Calculated properties

gaseous CuCp(py), name: (cyclopentadienyl)(pyridine)copper
functional: binary-encounter-Bethe (BEB) theory on Hartree-Fock orbitals with an ωB97M-V threshold
remark: not checked against measurements; its ionization threshold is unsure; Hartree-Fock's electronic state may differ from DFT's
maximum total electron ionization cross section σ_max: 25.9 Å²
electron kinetic energy at the ionisation cross-section peak (E_peak): 82 eV

gaseous SnMe(CF3), name: methyl(trifluoromethyl)tin
functional: binary-encounter-Bethe (BEB) theory on Hartree-Fock orbitals with an ωB97M-V threshold
remark: not checked against measurements
maximum total electron ionization cross section σ_max: 10.7 Å²
electron kinetic energy at the ionisation cross-section peak (E_peak): 85 eV

gaseous Mo(NtBu)Br2, name: dibromo(tert-butylimido)molybdenum
functional: binary-encounter-Bethe (BEB) theory on Hartree-Fock orbitals with an ωB97M-V threshold
remark: not checked against measurements; Hartree-Fock's electronic state may differ from DFT's
maximum total electron ionization cross section σ_max: 23.6 Å²
electron kinetic energy at the ionisation cross-section peak (E_peak): 72 eV

gaseous TiCl3(OMe), name: trichloro(methoxo)titanium
functional: binary-encounter-Bethe (BEB) theory on Hartree-Fock orbitals with an ωB97M-V threshold
remark: not checked against measurements; Hartree-Fock's electronic state may differ from DFT's
maximum total electron ionization cross section σ_max: 15.7 Å²
electron kinetic energy at the ionisation cross-section peak (E_peak): 78 eV

gaseous Al(acac)2, name: bis(acetylacetonato)aluminium
functional: binary-encounter-Bethe (BEB) theory on Hartree-Fock orbitals with an ωB97M-V threshold
remark: not checked against measurements
maximum total electron ionization cross section σ_max: 30.1 Å²
electron kinetic energy at the ionisation cross-section peak (E_peak): 81 eV

gaseous HfCpCl, name: chloro(cyclopentadienyl)hafnium
functional: binary-encounter-Bethe (BEB) theory on Hartree-Fock orbitals with an ωB97M-V threshold
remark: not checked against measurements; Hartree-Fock's electronic state may differ from DFT's; a ground state's spin is unsure; spin-contaminated
maximum total electron ionization cross section σ_max: 18.9 Å²
electron kinetic energy at the ionisation cross-section peak (E_peak): 68 eV

gaseous WSF, name: fluorosulfidotungsten
functional: binary-encounter-Bethe (BEB) theory on Hartree-Fock orbitals with an ωB97M-V threshold
remark: not checked against measurements; Hartree-Fock's electronic state may differ from DFT's
maximum total electron ionization cross section σ_max: 9.10 Å²
electron kinetic energy at the ionisation cross-section peak (E_peak): 72 eV

gaseous TaMe, name: methyltantalum
functional: binary-encounter-Bethe (BEB) theory on Hartree-Fock orbitals with an ωB97M-V threshold
remark: not checked against measurements; Hartree-Fock's electronic state may differ from DFT's
maximum total electron ionization cross section σ_max: 9.28 Å²
electron kinetic energy at the ionisation cross-section peak (E_peak): 58 eV

gaseous BMe2(NCO), name: (isocyanato)dimethylborane
functional: binary-encounter-Bethe (BEB) theory on Hartree-Fock orbitals with an ωB97M-V threshold
remark: not checked against measurements
maximum total electron ionization cross section σ_max: 11.3 Å²
electron kinetic energy at the ionisation cross-section peak (E_peak): 82 eV

gaseous OH, name: hydroxyl radical
functional: binary-encounter-Bethe (BEB) theory on Hartree-Fock orbitals with an ωB97M-V threshold
maximum total electron ionization cross section σ_max: 1.82 Å²

gaseous GaH2F, name: fluorodihydridogallium
functional: binary-encounter-Bethe (BEB) theory on Hartree-Fock orbitals with an ωB97M-V threshold
remark: not checked against measurements
maximum total electron ionization cross section σ_max: 4.48 Å²
electron kinetic energy at the ionisation cross-section peak (E_peak): 94 eV

gaseous W(CO)2(N2), name: dicarbonyl(dinitrogen)tungsten
functional: binary-encounter-Bethe (BEB) theory on Hartree-Fock orbitals with an ωB97M-V threshold
remark: not checked against measurements; Hartree-Fock's electronic state may differ from DFT's
maximum total electron ionization cross section σ_max: 14.9 Å²
electron kinetic energy at the ionisation cross-section peak (E_peak): 78 eV

gaseous SnF4(CO), name: carbonyltetrafluorotin
functional: binary-encounter-Bethe (BEB) theory on Hartree-Fock orbitals with an ωB97M-V threshold
remark: not checked against measurements; its ionization threshold is unsure
maximum total electron ionization cross section σ_max: 8.66 Å²
electron kinetic energy at the ionisation cross-section peak (E_peak): 115 eV

gaseous MoCl5(SH), name: pentachloro(sulfanyl)molybdenum
functional: binary-encounter-Bethe (BEB) theory on Hartree-Fock orbitals with an ωB97M-V threshold
remark: not checked against measurements; Hartree-Fock's electronic state may differ from DFT's
maximum total electron ionization cross section σ_max: 22.3 Å²
electron kinetic energy at the ionisation cross-section peak (E_peak): 72 eV

gaseous Mo(allyl), name: (allyl)molybdenum
functional: binary-encounter-Bethe (BEB) theory on Hartree-Fock orbitals with an ωB97M-V threshold
remark: not checked against measurements; Hartree-Fock's electronic state may differ from DFT's
maximum total electron ionization cross section σ_max: 14.6 Å²
electron kinetic energy at the ionisation cross-section peak (E_peak): 66 eV

gaseous MoF5, name: molybdenum pentafluoride
functional: binary-encounter-Bethe (BEB) theory on Hartree-Fock orbitals with an ωB97M-V threshold
remark: not checked against measurements; Hartree-Fock's electronic state may differ from DFT's
maximum total electron ionization cross section σ_max: 7.88 Å²
electron kinetic energy at the ionisation cross-section peak (E_peak): 127 eV